Calculated properties

At the PBE+D3(BJ) level, the neutral Se(S) defect (site 2 of 4) in WMo₃S₄Se₄ (P3m1, No. 156) (36-atom cell, from the pure elements) shows a defect formation energy of 0.55 eV.

According to rSCAN, a sheet of InGaSe2 has an ionization potential of 6.14 eV.

According to DFT-LDA, ordered Zr₀.₅Ti₀.₅Cl₄ (P2, No. 3) has a mean electron mass of 4.18 electron masses.

At the PBE+D3(BJ) level, Ba substituting for Ca in cotunnite-type CaH2 (Pnma) (1 in 8) shows a calculated widest gap near the Fermi level of 2.805 eV and a calculated gap between filled and empty levels of 2.805 eV.

According to PBE+D3, a 2D sheet of copper(I) iodide (CuI) (P3m1, No. 156) (1 layer) has an electron affinity of 2.38 eV. Experimentally, CuI (F-43m) has an electron affinity of 3 eV.

According to PET-OMat-S+D3(BJ) (machine-learned potential), the In(Ge) defect (site 2 of 2) in ordered Ge₀.₇₅Si₀.₂₅O₂ (C2, No. 5) (1 in 6) has a substitution energy of 3.28 eV.

At the PBE+D3 level, PbSiC₂(112̄0) surface (R3m, No. 160) (6.8 Å film) (remark: doubtful: it includes the strain energy of another functional's geometry) shows a surface energy of 0.53 J/m².

At the GGA-PBEsol level, Li₄MgHg₂Ge(112̄0) surface (R3m, No. 160) (6.8 Å film) (remark: doubtful) shows a density of states within about 0.2 eV of the Fermi level of 0.407 states/eV per atom.